Relaxed structures from a DFT study of Pd on Ta's site in Ta2O5 (C2/c)

They can include metastable forms and reference structures, such as a clean host or a free molecule. Learned potentials proposed many of the starting structures, and made any amorphous part.

A periodic cell (O120PdTa47, charge +3), relaxed in r2SCAN with forces of up to 0.25 eV/Å left:
168
Lattice="-12.8228 0 -0.0563 -3.7247 7.3006 -10.7666 -3.7247 -7.3006 -10.7666" pbc="T T T"
O -17.787 -0.357 -20.84
Pd -18.652 1.119 -19.879
O -10.537 -0.326 -19.565
O -13.042 0.303 -19.044
O -15.937 -0.264 -18.691
O -12.059 -2.065 -18.189
O -18.387 0.343 -18.074
Ta -10.207 -1.19 -17.605
O -8.426 -0.46 -17.565
Ta -16.545 1.248 -17.54
Ta -13.03 1.262 -17.472
O -14.8 1.999 -17.527
Ta -6.69 -1.24 -17.357
O -17.651 -2.086 -16.855
O -11.236 0.361 -16.868
O -17.63 2.773 -16.874
O -13.777 -0.241 -16.399
O -7.372 -2.711 -16.295
O -7.332 2.153 -16.302
O -10.216 -2.152 -16.035
O -16.586 0.278 -15.981
O -10.221 2.722 -16.046
O -12.738 -2.728 -15.499
O -6.313 -0.349 -15.451
O -12.724 2.098 -15.505
Ta -10.928 -3.641 -14.911
Ta -17.301 -1.234 -14.913
Ta -10.878 1.237 -14.918
O -15.529 2.926 -14.851
Ta -17.301 3.627 -14.937
O -9.154 -4.366 -14.804
O -15.518 -1.938 -14.818
Ta -13.768 -1.159 -14.823
O -9.115 0.496 -14.825
Ta -13.75 3.627 -14.758
Ta -7.381 -3.684 -14.705
Ta -7.341 1.202 -14.717
O -11.914 -0.321 -14.169
O -11.928 4.541 -14.167
O -5.515 -2.784 -14.133
O -5.498 2.082 -14.142
O -14.418 0.308 -13.669
O -8.021 -2.147 -13.619
O -8.015 2.706 -13.619
O -14.431 5.122 -13.635
O -14.489 -4.626 -13.539
O -17.354 4.59 -13.371
O -17.354 -5.151 -13.346
O -10.921 -2.658 -13.346
O -17.317 -0.284 -13.333
O -10.898 2.189 -13.346
O -13.434 -2.024 -12.869
O -7.046 -4.519 -12.784
O -6.995 0.362 -12.777
O -13.409 2.787 -12.806
O -7.029 5.225 -12.799
Ta -11.613 -6.088 -12.227
Ta -5.169 -3.611 -12.226
Ta -11.506 -1.12 -12.25
Ta -5.15 1.253 -12.192
O -16.197 1.949 -12.153
Ta -11.584 3.687 -12.209
Ta -5.206 6.096 -12.213
Ta -8.078 -6.085 -12.107
O -9.853 -5.35 -12.127
Ta -14.337 -3.452 -12.118
O -16.195 -3.01 -12.082
O -9.768 -0.447 -12.094
Ta -14.425 1.24 -12.073
O -9.803 4.386 -12.133
Ta -14.459 6.084 -12.076
Ta -7.975 -1.19 -12.047
Ta -8.036 3.669 -12.044
O -6.182 -2.052 -11.472
O -12.582 0.363 -11.497
O -6.178 2.794 -11.459
O -12.598 5.228 -11.457
O -12.793 -4.593 -11.438
O -15.076 -0.301 -10.977
O -8.7 -2.681 -10.931
O -8.696 2.18 -10.921
O -15.102 4.622 -10.928
O -8.693 7.042 -10.945
O -15.906 -5.74 -10.756
O -11.671 -2.188 -10.723
O -11.616 -7.021 -10.628
O -5.278 -4.517 -10.62
O -5.165 0.295 -10.612
O -11.581 2.71 -10.647
O -5.173 5.165 -10.623
O -7.741 -5.204 -10.06
O -14.191 -2.88 -10.127
O -7.677 -0.327 -10.085
O -14.093 2.092 -10.123
O -7.668 4.534 -10.106
O -3.862 -6.572 -9.931
Ta -6.057 -5.966 -9.566
Ta -12.279 -3.648 -9.556
O -10.504 -4.344 -9.473
Ta -5.842 -1.199 -9.505
Ta -12.251 1.206 -9.533
Ta -5.833 3.637 -9.52
Ta -12.224 6.057 -9.489
O -4.075 -1.93 -9.416
Ta -15.137 -1.215 -9.372
O -10.478 0.495 -9.445
Ta -8.706 1.21 -9.35
O -4.051 2.95 -9.411
Ta -15.096 3.632 -9.365
O -10.445 5.361 -9.441
Ta -8.68 6.068 -9.37
Ta -8.764 -3.555 -9.318
O -6.869 -2.754 -8.775
O -13.278 -0.353 -8.818
O -6.86 2.107 -8.763
O -13.248 4.521 -8.781
O -13.212 -5.241 -8.728
O -2.942 -4.677 -8.195
O -9.407 -2.11 -8.229
O -2.967 0.287 -8.228
O -9.373 2.711 -8.229
O -2.913 5.184 -8.212
O -5.821 -5.134 -7.956
O -12.269 -2.684 -7.995
O -12.263 2.159 -7.955
O -5.831 4.613 -7.951
O -5.847 -0.252 -7.923
O -14.766 -2.096 -7.457
O -8.323 -4.48 -7.431
O -8.36 0.366 -7.396
O -14.77 2.798 -7.431
Ta -12.945 -1.185 -6.857
Ta -6.5 -3.581 -6.834
O -4.709 -2.932 -6.767
O -11.168 -0.466 -6.756
Ta -6.517 1.254 -6.819
Ta -12.911 3.668 -6.837
O -11.146 4.393 -6.756
O -4.742 1.962 -6.725
Ta -9.365 3.695 -6.674
Ta -2.941 -3.653 -6.646
Ta -9.401 -1.142 -6.623
Ta -2.975 1.249 -6.642
O -7.525 -2.064 -6.081
O -13.957 0.355 -6.125
O -7.543 2.799 -6.074
O -3.638 -0.275 -5.555
O -10.03 -2.678 -5.549
O -10.054 2.223 -5.514
O -12.938 -2.161 -5.295
O -12.937 2.705 -5.265
O -6.53 0.292 -5.241
O -2.619 -2.799 -4.731
O -9.043 -0.31 -4.716
O -2.632 2.09 -4.698
Ta -13.612 1.201 -4.166
O -5.419 -1.94 -4.063
Ta -7.181 -1.223 -4.144
O -11.836 0.5 -4.083
Ta -3.628 -1.255 -3.996
Ta -10.076 1.233 -3.962
O -1.826 -0.348 -3.401
O -8.235 2.133 -3.365
O -4.349 0.272 -2.897
O -7.212 -0.257 -2.556
O -9.723 0.341 -2.027
O -12.511 -0.544 -1.475
O -2.485 0.376 -0.721

A periodic cell (O120PdTa47, charge -2, atomic moments summing to 1 μB), relaxed in r2SCAN with forces of up to 0.14 eV/Å left:
168
Lattice="-12.8228 0 -0.0563 -3.7247 7.3006 -10.7666 -3.7247 -7.3006 -10.7666" pbc="T T T"
O -17.761 -0.422 -20.943
O -7.884 0.355 -20.209
O -10.611 -0.362 -19.526
O -13.115 0.254 -18.985
O -15.98 -0.284 -18.724
O -12.084 -2.102 -18.174
O -18.484 0.348 -18.166
Ta -10.246 -1.196 -17.613
Ta -16.636 1.247 -17.633
O -8.47 -0.501 -17.494
O -14.857 1.93 -17.469
Ta -6.692 -1.192 -17.431
Ta -13.091 1.217 -17.41
O -17.669 -2.093 -16.893
O -17.659 2.781 -16.872
O -11.248 0.34 -16.847
O -7.346 -2.703 -16.301
O -13.744 -0.29 -16.285
O -7.349 2.158 -16.294
O -16.657 0.261 -16.051
O -10.25 -2.177 -16.042
O -10.235 2.692 -16.014
O -12.75 -2.806 -15.494
O -6.346 -0.353 -15.469
O -12.745 2.087 -15.473
Ta -17.318 -1.234 -14.951
Ta -10.9 -3.678 -14.917
O -15.553 -1.961 -14.851
Ta -10.914 1.195 -14.898
Ta -17.332 3.635 -14.939
O -9.123 -4.382 -14.833
O -9.132 0.488 -14.816
O -15.552 2.929 -14.831
Ta -7.348 -3.667 -14.73
Ta -13.771 -1.281 -14.713
Ta -7.357 1.193 -14.731
Ta -13.779 3.645 -14.73
O -5.518 -2.783 -14.153
O -11.93 -0.353 -14.176
O -11.911 4.503 -14.168
O -5.514 2.081 -14.142
O -14.422 -4.61 -13.647
O -8.028 -2.17 -13.614
O -14.447 0.25 -13.627
O -8.023 2.697 -13.606
O -14.407 5.127 -13.61
O -17.324 -5.136 -13.378
O -17.327 -0.278 -13.372
O -17.333 4.597 -13.366
O -10.892 -2.718 -13.349
O -10.906 2.151 -13.325
O -7.012 -4.525 -12.791
O -13.409 -2.113 -12.802
O -7.013 0.34 -12.778
O -13.417 2.763 -12.798
O -7.012 5.209 -12.777
Ta -11.575 -6.073 -12.224
O -9.803 -5.358 -12.158
Ta -5.164 -3.63 -12.193
O -16.224 -2.924 -12.158
Ta -11.623 -1.234 -12.233
O -9.822 -0.506 -12.158
Ta -5.173 1.222 -12.203
O -16.219 1.928 -12.158
Ta -11.58 3.667 -12.218
Ta -5.17 6.106 -12.193
Ta -14.439 1.222 -12.065
O -9.8 4.368 -12.131
Ta -8.028 -6.059 -12.035
Ta -14.495 -3.772 -11.973
Ta -8.057 -1.2 -12.044
Ta -8.025 3.666 -12.037
Ta -14.449 6.137 -12.028
O -12.558 -4.526 -11.468
O -6.187 -2.088 -11.461
O -12.602 0.343 -11.483
O -6.189 2.768 -11.461
O -12.586 5.193 -11.494
O -15.117 -5.191 -10.984
O -15.122 4.574 -10.97
O -8.693 -2.693 -10.92
O -15.103 -0.277 -10.942
O -8.697 2.155 -10.924
O -8.703 7.029 -10.928
O -11.544 -7.036 -10.658
O -5.177 -4.603 -10.635
O -11.548 -2.14 -10.646
O -5.169 0.262 -10.63
O -11.577 2.694 -10.649
O -5.176 5.115 -10.64
O -7.721 -5.206 -10.129
O -14.077 -2.791 -10.111
O -7.681 -0.35 -10.097
O -14.093 2.079 -10.12
O -7.684 4.514 -10.094
Ta -5.761 -6.155 -9.525
Ta -12.225 -3.664 -9.532
Ta -5.839 -1.249 -9.521
Ta -12.249 1.19 -9.544
Ta -5.843 3.625 -9.515
O -10.48 5.358 -9.459
Ta -12.278 6.081 -9.544
O -10.449 -4.368 -9.446
Ta -8.674 -3.691 -9.358
O -4.059 -1.945 -9.42
Ta -15.1 -1.254 -9.377
O -10.473 0.482 -9.445
Ta -8.698 1.189 -9.355
O -4.066 2.917 -9.421
Ta -15.111 3.627 -9.395
Ta -8.713 6.07 -9.355
Pd -15.008 -6.133 -9.273
O -6.846 -2.786 -8.776
O -13.269 -0.344 -8.801
O -6.857 2.078 -8.78
O -13.271 4.503 -8.803
O -13.093 -5.162 -8.713
O -2.96 -4.581 -8.236
O -9.355 -2.166 -8.233
O -2.955 0.258 -8.212
O -9.368 2.694 -8.245
O -2.958 5.125 -8.22
O -12.214 -2.661 -7.97
O -5.84 -0.274 -7.955
O -12.254 2.155 -7.972
O -5.832 -5.147 -7.932
O -5.838 4.587 -7.946
O -8.358 -4.538 -7.406
O -14.745 -2.085 -7.439
O -8.346 0.341 -7.411
O -14.766 2.771 -7.439
Ta -12.903 -1.202 -6.853
Ta -12.928 3.666 -6.865
Ta -6.482 -3.678 -6.843
Ta -6.509 1.223 -6.83
O -11.149 4.364 -6.766
Ta -2.946 -3.66 -6.686
O -4.728 -2.933 -6.734
Ta -9.352 -1.216 -6.664
O -11.131 -0.488 -6.745
O -4.732 1.932 -6.743
Ta -9.373 3.657 -6.671
Ta -2.954 1.225 -6.645
O -7.525 -2.104 -6.09
O -13.939 0.347 -6.118
O -7.526 2.767 -6.101
O -10.035 2.148 -5.568
O -10.044 -2.707 -5.544
O -3.627 -0.275 -5.53
O -12.92 -2.162 -5.279
O -6.503 0.257 -5.265
O -12.929 2.698 -5.294
O -2.61 -2.781 -4.689
O -9.013 -0.35 -4.718
O -2.613 2.082 -4.701
Ta -13.594 1.192 -4.174
O -5.405 -1.95 -4.053
Ta -7.189 -1.25 -4.15
O -11.819 0.487 -4.083
Ta -3.633 -1.244 -3.961
Ta -10.045 1.209 -3.976
O -1.788 -0.35 -3.378
O -8.189 2.078 -3.415
O -4.293 0.259 -2.84
O -7.179 -0.28 -2.582
O -9.684 0.343 -2.048
O -12.496 -0.491 -1.425
O -2.475 0.338 -0.703

A periodic cell (O120PdTa47, atomic moments summing to 0.8 μB), relaxed in r2SCAN with forces of up to 0.11 eV/Å left:
168
Lattice="-12.8228 0 -0.0563 -3.7247 7.3006 -10.7666 -3.7247 -7.3006 -10.7666" pbc="T T T"
O -17.804 -0.373 -20.91
O -7.73 0.476 -20.18
O -10.561 -0.356 -19.545
O -13.08 0.281 -19.011
O -15.988 -0.267 -18.728
O -12.083 -2.086 -18.179
O -18.496 0.379 -18.194
Ta -10.245 -1.195 -17.605
Ta -16.626 1.245 -17.613
O -8.468 -0.494 -17.503
O -14.861 1.96 -17.538
Ta -6.697 -1.202 -17.426
Ta -13.078 1.253 -17.447
O -17.668 -2.079 -16.897
O -11.259 0.35 -16.859
O -17.659 2.785 -16.891
O -7.351 -2.701 -16.3
O -13.774 -0.259 -16.343
O -7.352 2.165 -16.303
O -16.65 0.273 -16.053
O -10.245 -2.164 -16.032
O -10.234 2.705 -16.033
O -12.753 -2.772 -15.496
O -6.336 -0.342 -15.48
O -12.751 2.097 -15.493
Ta -10.907 -3.667 -14.919
Ta -17.326 -1.238 -14.944
Ta -10.91 1.216 -14.914
Ta -17.323 3.633 -14.945
O -9.13 -4.37 -14.822
O -15.544 -1.936 -14.849
Ta -13.77 -1.219 -14.782
O -9.136 0.499 -14.821
O -15.547 2.929 -14.849
Ta -7.352 -3.67 -14.731
Ta -7.358 1.202 -14.736
Ta -13.776 3.651 -14.742
O -11.926 -0.345 -14.175
O -5.514 2.086 -14.151
O -11.92 4.521 -14.172
O -5.507 -2.784 -14.149
O -14.433 -4.608 -13.617
O -8.017 -2.164 -13.617
O -14.432 0.27 -13.645
O -8.023 2.701 -13.611
O -14.423 5.137 -13.616
O -17.32 -5.14 -13.378
O -17.322 -0.273 -13.375
O -17.329 4.594 -13.376
O -10.916 -2.696 -13.348
O -10.913 2.17 -13.34
O -7 -4.52 -12.783
O -13.425 -2.078 -12.819
O -7.004 0.345 -12.786
O -13.419 2.778 -12.804
O -7.012 5.21 -12.786
Ta -11.564 -6.098 -12.24
Ta -5.173 -3.652 -12.192
Ta -11.555 -1.176 -12.245
Ta -5.168 1.237 -12.204
O -16.212 1.936 -12.166
Ta -11.585 3.68 -12.22
Ta -5.177 6.096 -12.202
O -9.801 -5.357 -12.141
Ta -14.39 -3.585 -12.082
O -16.197 -2.979 -12.123
O -9.789 -0.483 -12.134
Ta -14.436 1.235 -12.074
O -9.804 4.375 -12.133
Ta -8.02 -6.064 -12.025
Ta -8.012 -1.202 -12.045
Ta -8.029 3.669 -12.041
Ta -14.462 6.132 -12.04
O -12.663 -4.567 -11.471
O -6.175 -2.092 -11.465
O -12.589 0.346 -11.496
O -6.185 2.778 -11.463
O -12.601 5.216 -11.48
O -15.139 -5.264 -10.979
O -15.095 -0.279 -10.96
O -15.118 4.588 -10.963
O -8.689 -2.7 -10.936
O -8.695 2.163 -10.927
O -8.69 7.033 -10.929
O -11.56 -7.027 -10.66
O -11.596 -2.179 -10.689
O -11.582 2.703 -10.657
O -5.137 -4.615 -10.628
O -5.169 0.269 -10.636
O -5.172 5.133 -10.631
O -7.659 -5.207 -10.107
O -14.105 -2.805 -10.125
O -7.675 -0.347 -10.1
O -14.092 2.081 -10.127
O -7.684 4.52 -10.097
Ta -12.24 -3.661 -9.551
Ta -5.731 -6.152 -9.51
O -10.468 -4.371 -9.469
Ta -5.836 -1.232 -9.515
O -10.473 0.489 -9.455
Ta -12.248 1.2 -9.543
Ta -5.842 3.632 -9.514
O -10.481 5.384 -9.453
Ta -12.281 6.086 -9.541
Ta -8.676 -3.688 -9.376
O -4.061 -1.938 -9.423
Ta -15.109 -1.237 -9.384
Ta -8.697 1.196 -9.359
O -4.065 2.924 -9.422
Ta -15.109 3.628 -9.395
Ta -8.703 6.069 -9.357
Pd -15.005 -6.083 -9.25
O -13.239 -5.218 -8.798
O -6.85 -2.779 -8.785
O -13.264 -0.35 -8.814
O -6.859 2.086 -8.778
O -13.271 4.514 -8.805
O -9.358 -2.172 -8.252
O -2.968 -4.581 -8.245
O -2.954 0.269 -8.221
O -9.37 2.698 -8.242
O -2.96 5.131 -8.219
O -5.83 -5.137 -7.951
O -12.247 -2.704 -7.98
O -12.254 2.162 -7.973
O -5.838 -0.267 -7.947
O -5.845 4.59 -7.941
O -8.347 -4.514 -7.42
O -14.754 -2.084 -7.447
O -8.35 0.344 -7.415
O -14.766 2.778 -7.441
Ta -6.489 -3.647 -6.85
Ta -12.919 -1.197 -6.861
Ta -12.926 3.672 -6.865
O -11.14 -0.498 -6.775
Ta -6.513 1.235 -6.832
O -11.149 4.375 -6.768
Ta -2.948 -3.644 -6.668
O -4.723 -2.923 -6.748
Ta -9.362 -1.212 -6.685
O -4.736 1.941 -6.74
Ta -9.374 3.668 -6.676
Ta -2.96 1.236 -6.649
O -7.521 -2.092 -6.096
O -13.939 0.346 -6.127
O -7.531 2.781 -6.092
O -10.039 -2.698 -5.554
O -3.628 -0.266 -5.532
O -10.039 2.173 -5.549
O -12.923 -2.162 -5.292
O -6.513 0.27 -5.262
O -12.932 2.704 -5.294
O -2.615 -2.781 -4.716
O -9.021 -0.343 -4.731
O -2.614 2.086 -4.703
Ta -7.182 -1.249 -4.164
Ta -13.592 1.194 -4.18
O -5.405 -1.941 -4.058
O -11.816 0.494 -4.089
Ta -3.628 -1.233 -3.965
Ta -10.038 1.192 -3.987
O -1.788 -0.349 -3.387
O -8.199 2.093 -3.407
O -4.286 0.267 -2.834
O -7.184 -0.279 -2.583
O -9.695 0.346 -2.05
O -12.506 -0.491 -1.425
O -2.449 0.345 -0.688

A periodic cell (O120PdTa47, charge +2, atomic moments summing to 2.6 μB), relaxed in r2SCAN with forces of up to 0.12 eV/Å left:
168
Lattice="-12.8228 0 -0.0563 -3.7247 7.3006 -10.7666 -3.7247 -7.3006 -10.7666" pbc="T T T"
O -17.827 -0.302 -20.888
O -7.721 0.479 -20.171
O -10.552 -0.35 -19.547
O -13.073 0.275 -19.027
O -15.976 -0.276 -18.738
O -12.065 -2.087 -18.179
O -18.49 0.381 -18.195
Ta -10.227 -1.205 -17.591
Ta -16.611 1.239 -17.618
O -8.462 -0.485 -17.498
Ta -13.071 1.242 -17.459
O -14.848 1.956 -17.549
Ta -6.694 -1.207 -17.411
O -17.665 -2.084 -16.893
O -11.25 0.341 -16.864
O -17.653 2.778 -16.897
O -13.767 -0.266 -16.358
O -7.358 -2.702 -16.299
O -7.347 2.163 -16.311
O -16.639 0.266 -16.058
O -10.229 -2.17 -16.021
O -10.228 2.697 -16.041
O -12.745 -2.771 -15.496
O -6.326 -0.341 -15.481
O -12.739 2.081 -15.508
Ta -17.311 3.629 -14.956
Ta -10.908 -3.664 -14.914
O -15.537 -1.94 -14.851
Ta -17.314 -1.238 -14.945
Ta -10.894 1.205 -14.916
O -15.541 2.912 -14.869
O -9.135 -4.378 -14.809
Ta -13.767 -1.214 -14.79
O -9.125 0.489 -14.822
Ta -13.762 3.61 -14.78
Ta -7.36 -3.674 -14.73
Ta -7.35 1.202 -14.741
O -11.919 -0.345 -14.179
O -5.512 2.09 -14.154
O -11.938 4.527 -14.179
O -5.508 -2.781 -14.146
O -14.427 0.277 -13.658
O -14.463 5.121 -13.678
O -14.439 -4.609 -13.616
O -8.016 -2.17 -13.613
O -8.023 2.696 -13.618
O -17.321 -5.139 -13.383
O -17.313 -0.267 -13.378
O -10.914 2.174 -13.351
O -17.322 4.595 -13.386
O -10.918 -2.696 -13.344
O -7.001 -4.525 -12.786
O -13.425 -2.069 -12.826
O -6.996 0.34 -12.791
O -13.424 2.787 -12.819
O -7.005 5.204 -12.793
Ta -11.58 -6.085 -12.26
Ta -5.159 -3.643 -12.213
Ta -11.551 -1.165 -12.246
Ta -5.157 1.24 -12.209
O -16.207 1.949 -12.171
Ta -11.589 3.677 -12.232
Ta -5.168 6.092 -12.211
O -9.819 -5.38 -12.106
Ta -14.386 -3.564 -12.092
O -16.199 -2.964 -12.131
O -9.787 -0.478 -12.133
Ta -14.434 1.236 -12.084
Ta -8.034 3.664 -12.051
O -9.807 4.374 -12.14
Ta -14.457 6.093 -12.137
Ta -8.016 -6.068 -12.032
Ta -8.012 -1.198 -12.046
O -12.681 -4.565 -11.475
O -6.179 -2.104 -11.459
O -12.588 0.355 -11.5
O -6.186 2.774 -11.465
O -12.61 5.226 -11.477
O -15.153 -5.246 -10.967
O -15.094 -0.27 -10.966
O -8.687 -2.694 -10.932
O -8.694 2.171 -10.925
O -15.095 4.677 -10.915
O -8.694 7.034 -10.927
O -11.6 -2.176 -10.692
O -11.584 2.712 -10.663
O -11.706 -7.033 -10.644
O -5.113 -4.629 -10.645
O -5.164 0.265 -10.643
O -5.164 5.129 -10.64
O -7.643 -5.198 -10.11
O -14.106 -2.8 -10.133
O -7.67 -0.34 -10.103
O -14.094 2.103 -10.138
O -7.665 4.524 -10.105
Ta -12.24 -3.651 -9.554
Ta -5.731 -6.131 -9.518
O -10.469 -4.372 -9.472
Ta -5.827 -1.225 -9.515
O -10.474 0.495 -9.457
Ta -12.247 1.205 -9.548
Ta -5.832 3.629 -9.52
Ta -12.192 6.016 -9.515
Ta -8.684 -3.678 -9.369
O -4.058 -1.936 -9.423
Ta -15.107 -1.228 -9.389
Ta -8.699 1.2 -9.358
O -4.054 2.924 -9.438
Ta -15.108 3.628 -9.381
O -10.434 5.346 -9.441
Ta -8.652 6.076 -9.355
Pd -15.012 -6.072 -9.236
O -13.249 -5.21 -8.791
O -6.852 -2.77 -8.78
O -13.266 -0.342 -8.818
O -6.857 2.093 -8.775
O -13.262 4.524 -8.804
O -2.973 -4.583 -8.256
O -9.357 -2.171 -8.25
O -2.955 0.274 -8.224
O -9.364 2.7 -8.24
O -2.952 5.141 -8.213
O -5.82 -5.12 -7.965
O -12.242 -2.697 -7.984
O -12.259 2.171 -7.979
O -5.834 4.6 -7.951
O -5.837 -0.259 -7.945
O -14.752 -2.087 -7.453
O -8.335 -4.521 -7.426
O -8.346 0.344 -7.416
O -14.766 2.789 -7.45
Ta -12.919 -1.192 -6.866
Ta -12.918 3.666 -6.851
Ta -6.487 -3.632 -6.843
O -11.14 -0.491 -6.776
Ta -6.511 1.237 -6.826
O -11.145 4.382 -6.773
Ta -2.943 -3.637 -6.66
O -4.717 -2.922 -6.747
Ta -9.37 -1.202 -6.683
Ta -2.962 1.238 -6.652
O -4.736 1.948 -6.739
Ta -9.369 3.674 -6.676
O -7.521 -2.09 -6.09
O -13.941 0.35 -6.13
O -7.533 2.778 -6.083
O -10.031 -2.709 -5.571
O -10.045 2.18 -5.555
O -3.631 -0.262 -5.535
O -12.923 -2.163 -5.3
O -6.516 0.272 -5.255
O -12.925 2.702 -5.287
O -2.613 -2.784 -4.729
O -9.026 -0.338 -4.732
O -2.612 2.09 -4.706
Ta -7.186 -1.243 -4.159
Ta -13.597 1.188 -4.185
O -5.412 -1.94 -4.056
O -11.822 0.485 -4.096
Ta -3.633 -1.236 -3.972
Ta -10.056 1.201 -3.998
O -1.798 -0.35 -3.391
O -8.206 2.086 -3.383
O -4.293 0.262 -2.836
O -7.194 -0.283 -2.565
O -9.714 0.335 -2.056
O -12.5 -0.491 -1.435
O -2.457 0.34 -0.69

A periodic cell (O120PdTa47, charge -4, atomic moments summing to 1 μB), relaxed in r2SCAN:
168
Lattice="-12.8228 0 -0.0563 -3.7247 7.3006 -10.7666 -3.7247 -7.3006 -10.7666" pbc="T T T"
O -8.052 0.177 -20.253
O -10.665 -0.346 -19.507
O -13.157 0.257 -18.985
O -15.997 -0.3 -18.719
O -12.089 -2.099 -18.175
O -18.482 0.313 -17.987
Ta -16.723 1.229 -17.681
Ta -10.257 -1.164 -17.625
O -8.48 -0.49 -17.479
Ta -6.708 -1.198 -17.412
Ta -13.138 1.237 -17.405
O -14.887 1.9 -17.425
O -17.662 -2.107 -16.87
O -11.24 0.356 -16.853
O -17.666 2.803 -16.858
O -7.349 -2.715 -16.292
O -13.72 -0.291 -16.292
O -7.344 2.169 -16.28
O -10.254 -2.17 -16.058
O -16.631 0.279 -16.016
O -10.23 2.713 -16.01
O -12.743 -2.806 -15.501
O -12.741 2.096 -15.481
O -6.359 -0.37 -15.422
Ta -17.293 -1.188 -14.965
Ta -10.875 -3.661 -14.922
Ta -10.907 1.21 -14.923
Ta -17.333 3.651 -14.934
O -9.105 -4.371 -14.827
O -15.538 -1.959 -14.846
O -9.124 0.499 -14.823
O -15.551 2.944 -14.814
Ta -7.321 -3.655 -14.708
Ta -13.759 -1.279 -14.713
Ta -7.351 1.198 -14.727
Ta -13.782 3.655 -14.729
O -11.913 -0.33 -14.203
O -11.889 4.498 -14.183
O -5.509 -2.776 -14.142
O -5.504 2.089 -14.135
O -14.382 -4.549 -13.713
O -8.022 -2.158 -13.609
O -14.447 0.268 -13.635
O -8.011 2.705 -13.595
O -14.378 5.13 -13.623
O -17.314 -5.119 -13.385
O -10.862 -2.697 -13.359
O -17.318 -0.275 -13.352
O -17.333 4.615 -13.359
O -10.89 2.146 -13.334
O -7.011 -4.517 -12.783
O -13.358 -2.042 -12.841
O -7.003 0.355 -12.764
O -13.404 2.762 -12.805
O -7.012 5.228 -12.765
Ta -11.578 -6.063 -12.226
O -9.813 -5.341 -12.172
Ta -5.144 -3.604 -12.195
O -16.226 -2.866 -12.165
Ta -11.614 -1.207 -12.25
O -9.798 -0.469 -12.181
Ta -5.165 1.225 -12.203
O -16.212 1.938 -12.152
Ta -11.554 3.657 -12.23
Ta -5.157 6.128 -12.178
Ta -14.431 1.231 -12.07
O -9.782 4.372 -12.138
Ta -8.039 -6.045 -12.038
Ta -14.516 -3.785 -11.975
Ta -8.059 -1.187 -12.038
Ta -8.007 3.68 -12.03
Ta -14.428 6.143 -12.016
O -12.553 -4.504 -11.476
O -6.17 -2.072 -11.451
O -12.593 0.367 -11.49
O -6.186 2.77 -11.458
O -12.551 5.172 -11.537
O -15.16 -5.208 -11.148
O -15.123 4.556 -10.989
O -8.678 -2.664 -10.912
O -15.088 -0.264 -10.935
O -8.694 2.167 -10.918
O -8.717 7.041 -10.932
O -11.537 -7.027 -10.66
O -11.509 -2.086 -10.659
O -5.171 5.092 -10.658
O -5.162 -4.601 -10.648
O -5.159 0.282 -10.618
O -11.557 2.699 -10.648
O -13.982 6.789 -10.217
O -7.749 -5.19 -10.146
O -14.077 -2.783 -10.129
O -7.671 -0.332 -10.093
O -14.082 2.09 -10.118
O -7.68 4.525 -10.09
Ta -12.224 -3.634 -9.553
Ta -12.281 6.077 -9.554
Ta -5.784 -6.145 -9.546
O -10.434 -4.334 -9.483
Ta -5.833 -1.238 -9.525
Ta -12.242 1.205 -9.545
Ta -5.841 3.637 -9.512
O -10.472 5.338 -9.475
O -4.053 -1.924 -9.421
Ta -15.09 -1.248 -9.369
O -10.465 0.49 -9.442
Ta -8.694 1.2 -9.35
O -4.064 2.921 -9.41
Ta -15.111 3.639 -9.398
Pd -15.069 -6.194 -9.279
Ta -8.675 -3.679 -9.346
Ta -8.73 6.089 -9.35
O -6.833 -2.77 -8.772
O -13.27 -0.319 -8.807
O -6.851 2.087 -8.778
O -13.259 4.487 -8.804
O -12.951 -5.092 -8.649
O -3.003 -4.478 -8.235
O -9.348 -2.137 -8.234
O -2.956 0.271 -8.213
O -9.36 2.706 -8.248
O -2.933 5.123 -8.216
O -12.192 -2.594 -7.998
O -5.832 -0.262 -7.956
O -12.24 2.157 -7.967
O -5.832 4.608 -7.953
O -5.818 -5.144 -7.915
O -8.371 -4.527 -7.419
O -14.729 -2.049 -7.438
O -8.335 0.356 -7.409
O -14.755 2.77 -7.436
Ta -6.459 -3.678 -6.857
Ta -12.882 -1.191 -6.856
Ta -12.927 3.674 -6.862
Ta -6.499 1.231 -6.829
O -11.143 4.368 -6.764
Ta -2.941 -3.642 -6.687
O -4.741 -2.893 -6.702
Ta -9.34 -1.207 -6.653
O -11.116 -0.462 -6.729
O -4.723 1.943 -6.74
Ta -9.368 3.666 -6.668
Ta -2.946 1.229 -6.64
O -7.525 -2.088 -6.09
O -13.933 0.361 -6.116
O -7.514 2.774 -6.106
O -10.045 -2.701 -5.552
O -10.021 2.138 -5.596
O -3.618 -0.266 -5.528
O -12.906 -2.151 -5.278
O -6.487 0.267 -5.265
O -12.912 2.698 -5.296
O -8.998 -0.339 -4.715
O -2.602 2.089 -4.698
O -2.596 -2.749 -4.633
Ta -7.191 -1.246 -4.153
Ta -13.585 1.198 -4.173
O -11.807 0.5 -4.077
O -5.401 -1.937 -4.042
Ta -10.039 1.245 -3.975
Ta -3.632 -1.23 -3.949
O -1.782 -0.332 -3.365
O -8.166 2.088 -3.424
O -4.3 0.279 -2.849
O -7.183 -0.274 -2.583
O -9.68 0.361 -2.055
O -12.482 -0.495 -1.44
O -2.503 0.349 -0.724
